Calculated properties

Formula	Space group	System	Functional	Remark	Result
amorphous SiOₓ with x = 1.75 (modelled as Si40O70)	-	one triplet O2 molecule, at one cell's bottleneck, in a ring of 7 Si and 7 O atoms, centred 1.99 Å from the nearest atom of the undisturbed glass, closest contact O to O 2.49 Å	r2SCAN+rVV10	the glass is a bond-switching model; the search can miss sites where the gas takes an electron or reacts	jump length across the barrier 8.2 Å; max. net displacement of a matrix atom in the diffusion jump 0.0 Å; saddle-point energy of that single hop relative to its higher-energy endpoint (lower-precision settings) 0.96 eV; single-hop migration barrier from the deeper site (coarser settings) 0.98 eV
atomic F on the Al-terminated θ-CuAl2(001) surface	-	1.4 F atoms/nm², most stable site	BEEF-vdW on rescaled rev-vdW-DF2 geometries	the same calculation in rev-vdW-DF2 missed its lab check on pure metals; not fully relaxed	E_ads (F, ref. HF − ½ H₂ gas), negative if exothermic -1.82 eV
zinc-blende InP	F-43m	Ga on P's site, charge +3, spin 1/2, about Cs symmetry, nucleus: In with 3 P at 2.51 to 2.56 Å and 1 Ga at 2.78 Å, 2.78 Å from the atom with the most spin, mean of 2 alike	r2SCAN on HSE06 geometries	this charge is never the stable one; the isotropic part lacks core polarization; in a test radical the isotropic part was over 25% off the all-electron value	isotropic hyperfine coupling constant a_iso for ¹¹⁵In 251 MHz; axial component of the ¹¹⁵In hyperfine tensor, (A∥ − a_iso)/2 65.5 MHz
the product complex of the gas-phase silylation Cu(dmap)2 + SiHCl3 → Cu(SiCl3)(dmap) + Hdmap	-	doublet; Hdmap: 1-dimethylamino-2-propanol, dmap: 1-dimethylamino-2-propoxide	ωB97X-D3(BJ)	-	interatomic distance R(Cu-N) for the bond cleaved during the reaction 2.16 Å; Cu-N Mayer bond order (bond broken by the reaction) 0.49; interatomic distance R(H-Si) for the bond cleaved during the reaction 3.96 Å; H-Si Mayer bond order (bond broken by the reaction) 0.00; distance between the Cu and Si atoms that become bonded in the reaction 2.33 Å; MBO of the Cu–Si bond that forms in the reaction 0.89
Pt	Fm-3m	Co on Pt's site at the coherent twin boundary on (111)	DFT (r2SCAN)	not checked against measurements; an electronic state is unsure	segregation energy at the site closest to the fault plane (negative = bound) 0.141 eV; minimum segregation energy among sites near the fault, negative if attractive -0.023 eV
θ-alumina	-	substitutional Hf impurity at the Al site neighboring a substitutional Hf impurity at the Al site, in its lowest form at each charge	hybrid DFT (HSE06)	not checked against measurements	formation energy change ΔE_form of the defect in charge state 0 for a -1.5% hydrostatic change in cell volume 403 meV; formation energy change ΔE_form of the defect in charge state 0 for a +1.5% hydrostatic change in cell volume -400 meV; formation energy at -2% (001) biaxial strain relative to the unstrained crystal, q = 0 846 meV; formation energy at +2% (001) biaxial strain relative to the unstrained crystal, q = 0 -882 meV; strain-induced shift in formation energy for charge state q = 0, uniaxial stress along [100], ε = -1% 48 meV; strain-induced shift in formation energy for charge state q = 0, uniaxial stress along [100], ε = +1% -52 meV
pristine MgO(100)	-	surface Mg atom (bonded to 4 O, and to F of the adsorbate; level with the adsorbate-free surface's top heavy atom; one of 3 alike) beside reacted XeF2 (split into Xe (with no bond to the surface) and 2 × F (on Mg)), coverage 0.71 per nm²	PBEsol ΔSCF on r2SCAN+rVV10 geometries	its lab check passed, but had no case like this; its calibration, in a metal, may not carry over; other products may be lower	binding energy Eb of the magnesium 2p3/2 level with respect to the vacuum level of the surface without adsorbates (calibrated to one measured line) 54.09 eV
cubic SrTiO3 (Pm-3m) with La on 3.7% of the Sr sites (6.2×10²⁰ cm⁻³)	-	periodic array of neutral dopants, at the undoped r2SCAN lattice, no spin-orbit coupling	DFT (r2SCAN)	not checked against measurements; forms that distort the whole host were lower	free-electron count per dopant 1
oxygen vacancy near the interface of silicon (001) with HfO₂	-	1.1 Å into the amorphous HfO2 from interface 1, the upper (001) face of Si against HfO2, total charge 0, reaction: the O vacancy + H2 → 2 H on its cations	HISS	one path at one site in one model; the bonds that change differ from those named; an end point may not be fully relaxed; more than one step, with one saddle converged; the reactants have a lower arrangement; not checked against measurements	forward activation energy 0.70 eV
a-InGaZnO (In:Ga:Zn = 1:3:6)	-	Ga atom (bonded to 4 O; 3.97 Å from the defect) at an O vacancy (charge 0; the missing O was bonded to 2 Ga and 2 Zn; nearest metals Ga at 1.5 Å, Zn at 1.6 Å, Zn at 2.3 Å, Ga at 2.7 Å and Ga at 3.5 Å)	HSE06 on r2SCAN geometries	such values missed their lab check; a learned potential made the glass	⁷¹Ga quadrupolar coupling constant C_Q 15.9 MHz
4H-silicon carbide	-	substitutional vanadium impurity at the Si site neighboring a substitutional As impurity at the Si site, 4H polytype, charge 0, spin 1, on the hexagonal site of Si and the quasi-cubic site of Si, about Cs symmetry, nucleus: Si with 4 C at 1.85 to 1.91 Å, 3.01 Å from the atom with the most spin	DD-PBE0 on HSE06 geometries	-	site spin magnetisation (Voronoi-cell integration) 0.009 electrons
amorphous phase of La₂Si₂O₇	-	reaction La-O + H2S → La-SH + H-O of one molecule with one La-O bond, mean over 2 typical bonds	r2SCAN+rVV10	this method missed its lab check on reaction energies; a learned potential made the glass; the search is unsure in glasses with a metal; at some sites the attacked bond doesn't fully break	energy of reaction from the separated gas molecule and glass, negative when energetically favored 0.97 eV
second intermediate in the aqueous cleavage of the Si-N bond of Si(OH)₃-NHSi(NH₂)₃ (a cluster model of silicon nitride) by HF with H₃O⁺	-	3 further explicit waters, etchant at 1 mol/L, its parts already together, associative path; at this point: adduct	ωB97M-V/SMD//B3LYP-D4	-	bond order (Wiberg) of the Si–N linkage to the departing fragment 0.39; intrinsic atomic orbital partial charge on the central silicon atom 1.90 e; intrinsic atomic orbital (IAO) charge of the departing nitrogen -0.96 e; Si–F Wiberg index for the newly created bond 0.51
hydroxylated hexagonal La2O3(0001), with 10.0 OH per nm²	-	Zn atom (in C2H5Zn; bonded to C, and to 3 O of the surface) of the adsorbed product of the step O-H* + ZnEt2 → O-ZnEt* + C2H6, coverage 0.83 per nm²	r2SCAN ΔSCF on r2SCAN+rVV10 geometries	not checked against measurements; one of several forms of this termination; the surface is metastable, as it has a lower form; the product may have lower forms	initial-state part of the Zn 2p3/2 shift (relative to Zn bonded to 2 C in gaseous ZnEt2) -2.71 eV
monoclinic ZrO2	P21/c	C on O's site, on the O site with 3 Zr neighbours at a mean 2.09 Å, net spin 0 μB at charge +6 and 1 μB at charge +5	DD-r2SCAN	it has rearranged away from the named sites; one charge is never the lowest (negative U); an unsure charge correction; such values missed their lab check	full width at half maximum of the emission band at 0 K for electron capture at charge +6 0.45 eV
oxygen-vacancy–fluorine complex near the interface of m-HfO₂(001) grown on a-SiO₂	-	2.0 Å into the amorphous SiO2 from interface 1	TASK	one site in one model; the same calculation in HSE06 missed its lab check	thermodynamic transition level ε(+1/-1) referenced to the valence band maximum of monoclinic HfO₂ 4.12 eV